Calculated properties

1. TiN(100) (clean surface), reaction C4H7O2* → C4H7O* + O* at a full inhibitor layer of butanoic acid (bound by nPrCOOH → C4H7O2* + ½ H2; 5.6 per nm²), cell footprint 1.78 nm²: optB88-vdW//r2SCAN+rVV10 (remark: r2SCAN+rVV10 missed its lab check on layers' densities and losses) energy barrier 2.28 eV
2. clean iridium (111) surface, MoO2Cl2 adsorbed on a full inhibitor layer of aniline (bound by aniline → aniline*; 1.3 per nm²), 1.59 nm² supercell, gas pressure 10 Pa: transition-state theory on rev-vdW-DF2//r2SCAN+rVV10 (remark: not checked against measurements; with estimated vibrations) log10 of the fractional coverage of physisorbed or chemisorbed intact molecules in equilibrium with the gas at 400 °C, not counting reactions 0.0
3. a-HfO2 surface (6.7 OH·nm⁻²) after conversion of Mo(CO)6 to Mo(CO)5* with CO evolution, reaction Mo(CO)5* + H2 → Mo(CO)4(H2)* + CO, 1.19 nm² supercell, gas pressure 10 Pa: transition-state theory on ωB97M-V//r2SCAN+rVV10 (remark: not checked against measurements; one patch of a glass that a learned potential made; the ligand could probably leave far faster unaided) log10(r_net / s⁻¹) per site at 150 °C, competing reactions neglected -4.0, log10(r_net / s⁻¹) per site at 250 °C, competing reactions neglected -2.0, log10(r_net / s⁻¹) per site at 350 °C, competing reactions neglected -0.6, log10(r_net / s⁻¹) per site at 450 °C, competing reactions neglected 0.4
4. clean copper (111) surface, reaction 2 PC6H6O3* → PC6H6O2* + PC6H5O3* + HO* at a full inhibitor layer of phenylphosphonic acid (bound by PhPO3H2 → PC6H6O3* + ½ H2; 4.7 per nm²), cell footprint 1.48 nm²: rev-vdW-DF2//r2SCAN+rVV10 (remark: r2SCAN+rVV10 missed its lab check on layers' densities and losses; other bonds change too; the products may lie far above their lowest places) reaction energy ΔE, products in the adsorbed state 2.21 eV
5. amorphous SiO2 with 4.1 OH per nm², reaction Co(CO)3(NO) → Co(CO)2(NO)* + CO at a full inhibitor layer of (dimethylamino)trimethylsilane (bound by SiMe3(NMe2) + H* → SiC3H9* + C2H7N; 2.8 per nm²), less one molecule per cell,, 1.45 nm² cell, gas at 10 Pa: transition-state theory on r2SCAN+rVV10 (remark: not checked against measurements; from a constrained structure, not a true saddle; one patch of a glass that a learned potential made; the slab has a lower form; with estimated vibrations) log10(r_net / s⁻¹) per site at 150 °C, competing reactions neglected -13.2, log10(r_net / s⁻¹) per site at 250 °C, competing reactions neglected -10.5, log10(r_net / s⁻¹) per site at 350 °C, competing reactions neglected -8.7
6. clean ruthenium (0001) surface, reaction C5H9O2* + H2 → tBuCOOH + H* at a full inhibitor layer of pivalic acid (bound by tBuCOOH → C5H9O2* + ½ H2; 3.8 per nm²), 1.57 nm² supercell, gas pressure 10 Pa: transition-state theory on optB88-vdW//r2SCAN+rVV10 (remark: r2SCAN+rVV10 missed its lab check on layers' densities and losses; a bond of the adsorbed molecule is much longer than in the gas; the loss may only thin the layer) log10(r_net / s⁻¹) per site at 150 °C, competing reactions neglected -2.8, log10(r_net / s⁻¹) per site at 250 °C, competing reactions neglected -0.6, log10(r_net / s⁻¹) per site at 350 °C, competing reactions neglected 0.5, log10(r_net / s⁻¹) per site at 450 °C, competing reactions neglected 1.0
7. a-Al2O3 slab with 7.2 surface OH per nm², reaction [C8H11O2Si]* + Mo(CO)6 → [C8H11O2Si]Mo(CO)5* + CO at a full inhibitor layer of trimethoxy(phenyl)silane (bound by SiPh(OMe)3 + H* → SiC8H11O2* + CH4O; 1.8 per nm²), less one molecule per cell,, 1.11 nm² supercell, gas pressure 10 Pa: transition-state theory on optB88-vdW//r2SCAN+rVV10 (remark: not checked against measurements; one patch of a glass that a learned potential made; the slab has a lower form; with estimated vibrations) log10(k/s⁻¹) from the adsorbed state at 250 °C -1.6
8. amorphous-like RuO2 layer on Ru(0001) with 3.8 surface OH per nm² (modelling Ru's native oxide), reaction Ru(tmm)(CO)3 → Ru(tmm)(CO)2* + CO (Ru(tmm)(CO)3 = tricarbonyl(trimethylenemethane)ruthenium) at a full inhibitor layer of pyridine (bound by pyridine → pyridine*; 1.9 per nm²), cell footprint 1.57 nm²: r2SCAN+rVV10 (remark: not checked against measurements; from a constrained structure, not a true saddle; one patch of a glass that a learned potential made; the reference layer relaxed to a lower form; the true top may be higher) transition-state energy relative to the separated reactants 0.41 eV, reaction barrier from the adsorbed state 1.49 eV, ΔETS, inhibited minus uninhibited surface, each at its best site 0.09 eV
9. clean molybdenum (110) surface, reaction [C4H9S]* + ZnEt2 → Et* + [C4H9S]ZnEt* (ZnEt2 = diethylzinc) at a full inhibitor layer of butanethiol (bound by BuSH → C4H9S* + ½ H2; 5.9 per nm²), less one molecule per cell,, cell footprint 1.54 nm²: rev-vdW-DF2//r2SCAN+rVV10 (remark: not checked against measurements; from a constrained structure, not a true saddle; the top may be a constrained point on the way into the layer) transition-state energy relative to the separated reactants 0.19 eV
10. clean tungsten (110) surface, reaction Hf(MeCp)2Me2 → Hf(MeCp)Me2* + MeCp* (Hf(MeCp)2Me2 = dimethylbis(methylcyclopentadienyl)hafnium) at a full inhibitor layer of bis(dimethylamino)dimethylsilane (bound by SiMe2(NMe2)2 → SiC4H12N* + C2H6N*; 1.3 per nm²), cell footprint 1.48 nm²: r2SCAN+rVV10 (remark: not checked against measurements; from a constrained structure, not a true saddle; the inhibitors move aside, over an unknown barrier) transition-state energy relative to the separated reactants 4.02 eV, reaction barrier from the adsorbed state 4.72 eV